Ti-Nb compound TiNb2 in I4/mmm
functional: HSE06
calculated band gap: 0.00 eV